Calculations on a neutral selenium vacancy (next to 3 Nb) in NbMoS2Se2 (P3m1, trigonal) (24-atom host supercell, chemical potentials taken from the elemental phases) with PBE+D3(BJ) yield an energy of formation of 2.31 eV.